4H-SiC, F–B complex (F<sub>i</sub>–B<sub>Si</sub>), most stable geometry for each charge state; HSE06 (remark: not checked against measurements); minimum principal component of the elastic dipole tensor for q = 0 (positive = expansive) -6.3 eV; second-largest principal component of the elastic dipole tensor for charge state 0 (positive if the defect expands the lattice) -4.3 eV; largest principal value of the elastic dipole tensor in charge state 0 (positive for lattice expansion) 27.3 eV
diamond cubic Si (Fd-3m), Ga on Si's site next to Zn on Si's site, in its lowest form at each charge; HSE06; minimum principal component of the elastic dipole tensor for q = 0 (positive = expansive) -0.9 eV; second-largest principal component of the elastic dipole tensor for charge state 0 (positive if the defect expands the lattice) 5.4 eV; largest principal value of the elastic dipole tensor in charge state 0 (positive for lattice expansion) 11.9 eV
baddeleyite-type HfO<sub>2</sub>, H interstitial (H<sub>i</sub>), at the energy minimum of the migration path; r2SCAN (remark: a rival form or path lies close; not checked against measurements); lowest principal value of the elastic dipole tensor for q = +1, E<sub>F</sub> = E<sub>VBM</sub> (positive = expansive) -2.2 eV; intermediate principal double-force moment of the defect (elastic dipole, positive = expansive), charge +1, Fermi level at the top of the valence band 0.4 eV; P<sub>1</sub> in the +1 charge state for E<sub>F</sub> = E<sub>v</sub> (elastic dipole principal values ordered P<sub>1</sub> ≥ P<sub>2</sub> ≥ P<sub>3</sub>, positive for dilatation of the crystal) 5.3 eV